At the r2SCAN level, Ga4Sn (#139) shows an ε2^inter(0.5 eV) of 123, an ε2^inter(0.75 eV) of 132, an ε2^inter(1 eV) of 82, an ε2^inter(1.25 eV) of 75, an ε2^inter(1.5 eV) of 68 and an ε2^inter(2 eV) of 32.
According to HSE06, BaCrSn2Cl8 (P-1) has a calculated direct gap Eg^dir of 3.19 eV and a calculated Eg (with SOC) of 3.16 eV.
According to r2SCAN+U, NiAl2O4 (#8) has a me* (DOS) of 5.9 m_0, an effective density of states in the conduction band at 300 K of 3.6e+20 cm^-3, an energy offset of the next same-spin conduction band of 0.06 eV, an effective hole mass of 27 m_0, a valence band DOS mass of 8.6 m_0 and an effective valence band density of states (300 K) of 6.4e+20 cm^-3.
At the r2SCAN level, TaVMo14 (#65) shows an ε2^inter(0.5 eV) of 28, an ε2^inter(0.75 eV) of 23, an ε2^inter(1 eV) of 27, an ε2^inter(1.25 eV) of 31, an ε2^inter(1.5 eV) of 32 and an ε2^inter(2 eV) of 29.
According to r2SCAN, CoIr (#141) has an electric field gradient Vzz at Co of 3.04 ×10²¹ V/m², a Co-site field-gradient asymmetry parameter of 0.00, a magnitude of CQ(Co) of 30.9 MHz and a highest Co NQR frequency of 6.61 MHz.
According to HSE06, KSbH2Br8 (#2) has a calculated electronic band gap of 1.92 eV.
At the r2SCAN level, FrKSnO3 (#15) shows an electron m* at 2° relative to the c axis of 0.33 m_0, a me*[010] of 0.38 m_0 and an electron mass in a direction 2° away from the perpendicular to the b–c plane of 0.45 m_0.
According to r2SCAN+rVV10, Ba2AlTiTe5 (#36) has a net magnetic moment μ of 0.11 μB per atom.